Q: What does optB88-vdW//rev-vdW-DF2 give for the surface reaction CH₂C(CH)CH₂_ads → CH₂C(C)CH₂_ads + H_ads on single-crystal Ru(0001) (remark: not checked against measurements)?
A: The energy of reaction with all species adsorbed separately is -0.29 eV.

Q: What does r2SCAN+rVV10//rev-vdW-DF2 give for the surface reaction CH₃OH(ads) → CH₃O(ads) + H(ads) on Cp-covered Mo(110) (2.3 Cp nm⁻²) (1.75 nm² cell) (remark: not checked against measurements)?
A: The energy of reaction with all species adsorbed separately is -1.67 eV.

Task: estimate the rev-vdW-DF2 result for the splitting of adsorbed Al(CH₃CH(CH₂)CH₃)Cl₂ into surface-bound Al(CH₃CH(CH₂)CH₃)Cl and one chlorine adatom on the Al/Rh-terminated (110) face of RhAl (remark: this method puts whole depositions too far uphill).
Answer: energy of reaction with all species adsorbed separately -0.01 eV

Task: estimate the rev-vdW-DF2 on r2SCAN+rVV10 geometries result for the reaction Si-N + HF → Si-F + H-N of one molecule with one Si-N bond in hydrogenated amorphous silicon nitride (SiN:H) with 20% H (modelled as Si44N62H26) (at one 1.76 Å bond picked as typical, with the attacked Si bonded to 4 N, and the leaving N to 1 H and 2 Si at angles of 103° and 121° to the bond) (remark: the same calculation in r2SCAN+rVV10 missed its lab check on reaction energies; the glass is a bond-switching model; the attacked bond doesn't fully break).
Answer: overall reaction energy from the free gas molecule and guest-free glass to the product (negative if downhill) 0.26 eV

Task: estimate the rev-vdW-DF2 result for the reaction CH3CC* → CH2CC* + H* on Ni/Si-terminated NiSi(111) (remark: not checked against measurements).
Answer: energy of reaction with all species adsorbed separately -0.28 eV

Task: estimate the optB88-vdW//r2SCAN+rVV10 result for the reaction O-H* + AlMe2(OiPr) → O-AlMe2* + iPrOH (AlMe2(OiPr) = isopropoxodimethylaluminium) on TiN(111) ending in a complete oxygen layer at the would-be nitrogen sites, with every third O atom bonded to H (0.93 nm² cell) (remark: not checked against measurements).
Answer: energy of the adsorbed products relative to the separated reactants -2.56 eV, reaction energy between isolated reactants and isolated products -0.46 eV, reaction energy from the separated reactants to the separated products, with the surface annealed -0.81 eV and E_des of the gaseous product 2.10 eV

Task: estimate the r2SCAN+rVV10//rev-vdW-DF2 result for the surface reaction NH₃* + Br* → NH₂* + HBr* on the Al-terminated Al₃Ti(110) surface (remark: not checked against measurements).
Answer: energy of reaction with all species adsorbed separately 1.11 eV

Task: estimate the rev-vdW-DF2 result for the cleavage of adsorbed SiCl₂ into adsorbed SiCl and one Cl adatom on the Si-terminated (021) face of TiSi₂ in the C49 structure (lattice constants ordered a < c < b) (remark: not checked against measurements).
Answer: energy of reaction with all species adsorbed separately -0.72 eV

Q: What does r2SCAN+rVV10//rev-vdW-DF2 give for the reaction SiBr2Cl* → SiBr2* + Cl* on Si-terminated ZrSi2(021) (axes c < a < b) (remark: not checked against measurements)?
A: The energy of reaction with all species adsorbed separately is -0.77 eV.

Q: What does ωB97M-V//r2SCAN+rVV10 give for the reaction O-H* + Hf(OiPr)4 → O-Hf(OiPr)3* + iPrOH (Hf(OiPr)4 = tetraisopropoxohafnium) at a full inhibitor layer of bis(dimethylamino)dimethylsilane (bound by SiMe2(NMe2)2 + H* → SiC4H12N* + C2H7N; 2.1 per nm²) on amorphous SiO₂ with 4.1 OH per 100 Å² of surface (1.45 nm² cell) (remark: not checked against measurements; one patch of a glass that a learned potential made; the separated products may be too high; the slab has a lower form)?
A: The reaction energy between isolated reactants and isolated products is -0.52 eV.

Q: What does optB88-vdW//rev-vdW-DF2 give for the reaction Mo((CH3)3CN)2(N(CH3)2)2* → Mo((CH3)3CN)(N(CH3)2)2* + (CH3)3CN* on Si-terminated Mo3Si(110) (remark: this method puts whole depositions too far uphill)?
A: The energy of reaction with all species adsorbed separately is -0.71 eV.

Task: estimate the optB88-vdW//rev-vdW-DF2 result for Al(N(CH₃)₂)Cl* → AlCl* + N(CH₃)₂* on the Al-terminated Al₃Ta(110) surface (remark: this method puts whole depositions too far uphill).
Answer: energy of reaction with all species adsorbed separately 0.66 eV